First-principles data

DFT-r2SCAN predicts that Cu₂InBS₄ (space group I4̄) has a B quadrupolar coupling magnitude of 0.010 MHz, a max. NQR freq. (B) of 0.005 MHz, a principal EFG component V$_{zz}$ at the S site of 9.20 ×10²¹ V/m², a S quadrupolar asymmetry parameter η$_Q$ of 0.76, a S quadrupolar coupling magnitude of 15.4 MHz and a max. NQR freq. (S) of 8.43 MHz.

DFT-r2SCAN predicts that AlAu$_4$Ca$_2$Zn$_3$ (space group P-4m2) has an Al quadrupolar coupling magnitude of 2.25 MHz and a max. NQR freq. (Al) of 0.675 MHz.

DFT-r2SCAN gives In$_3$La$_2$Pt (space group P6$_3$/mmc) an In quadrupolar coupling magnitude of 180 MHz and a max. NQR freq. (In) of 28.3 MHz.

DFT-r2SCAN gives NbNiZn (space group P6$_3$/mmc) a Ni quadrupolar coupling magnitude of 6.28 MHz, a max. NQR freq. (Ni) of 3.14 MHz, a principal EFG component V$_{zz}$ at the Zn site of 3.16 ×10²¹ V/m², a Zn quadrupolar asymmetry parameter η$_Q$ of 0.00, a Zn quadrupolar coupling magnitude of 9.33 MHz and a max. NQR freq. (Zn) of 2.80 MHz.

DFT-r2SCAN predicts that As$_2$MgSe$_4$ (space group C2/m) has an As quadrupolar coupling magnitude of 15.8 MHz and a max. NQR freq. (As) of 8.28 MHz.

DFT-r2SCAN predicts that MgRhV (space group I4/mmm) has a V quadrupolar coupling magnitude of 0.601 MHz, a max. NQR freq. (V) of 0.129 MHz, a principal EFG component V$_{zz}$ at the Rh site of -5.56 ×10²¹ V/m² and a Rh quadrupolar asymmetry parameter η$_Q$ of 0.00.

r²SCAN+rVV10 predicts that LaSe$_2$Sr (space group P4/mmm) has a La quadrupolar coupling magnitude of 5.73 MHz and a max. NQR freq. (La) of 1.23 MHz.

DFT-r2SCAN predicts that N$_8$Sc$_3$TiZr$_3$ (space group R-3m) has a Zr quadrupolar coupling magnitude of 14.7 MHz, a max. NQR freq. (Zr) of 4.40 MHz, a principal EFG component V$_{zz}$ at the Ti site of -0.20 ×10²¹ V/m², a Ti quadrupolar asymmetry parameter η$_Q$ of 0.00, a Ti quadrupolar coupling magnitude of 1.21 MHz and a max. NQR freq. (Ti) of 0.259 MHz.